Calculated properties

When the reaction Ir(EtCp)(cod)* → Ir(EtCp)* + cod* on Ir(111) precovered with 1.2 (EtCp) per nm² (1.61 nm² cell, cod: 1,5-cyclooctadiene) is calculated with r2SCAN+rVV10//rev-vdW-DF2 (remark: the same calculation in rev-vdW-DF2 missed its lab check on clean surfaces' barriers; a lower path, on which other bonds change too, may exist; DFT didn't follow the whole path), the barrier height from the adsorbed reactant to the transition state is 2.14 eV and the transition-state energy referenced to the vapor-phase reactant is 0.51 eV.
When the dissociation of adsorbed CH3CH2I into adsorbed CH3CHI and H on CH2CHCHCH2-precovered Mo(110) (1.8 CH2CHCHCH2 per nm²) (in-plane cell area 1.12 nm²) is calculated with r2SCAN+rVV10//rev-vdW-DF2 (remark: the same calculation in rev-vdW-DF2 missed its lab check on clean surfaces' barriers; the layer has a lower arrangement that the search missed; only an estimate, as no saddle converged; a reactant or product has no intact minimum; further bonds break past the saddle), the barrier height from the adsorbed reactant to the transition state is 0.19 eV.